Computed values

crystal & symmetry & functional & result \\
\hline
Sm3GaO6 & #36 & r2SCAN & RMS atomic displacement (O, a axis, 298 K) 0.082 angstrom; b-axis RMS displacement of O at 298 K 0.079 angstrom; rms vibrational amplitude of oxygen in the c direction at 298 K 0.076 angstrom \\
La3Ga5SiO14 & P3 & r2SCAN & rms vibrational amplitude of oxygen in the c direction at 298 K 0.102 angstrom; r.m.s. amplitude of thermal vibration of O transverse to the c-axis at T = 298 K 0.110 angstrom \\
CaCoP2O7 & #2 & r²SCAN+U & RMS atomic displacement (P, a axis, 298 K) 0.075 angstrom; b-axis RMS displacement of P at 298 K 0.070 angstrom; rms vibrational amplitude of phosphorus in the c direction at 298 K 0.068 angstrom; RMS atomic displacement (O, a axis, 298 K) 0.100 angstrom; b-axis RMS displacement of O at 298 K 0.092 angstrom; rms vibrational amplitude of oxygen in the c direction at 298 K 0.089 angstrom \\
Ti2Nb2C3 & #12 & r2SCAN & RMS atomic displacement (Ti, a axis, 298 K) 0.052 angstrom; b-axis RMS displacement of Ti at 298 K 0.054 angstrom; rms vibrational amplitude of titanium in the c direction at 298 K 0.052 angstrom; RMS atomic displacement (Nb, a axis, 298 K) 0.053 angstrom; b-axis RMS displacement of Nb at 298 K 0.051 angstrom; rms vibrational amplitude of niobium in the c direction at 298 K 0.050 angstrom \\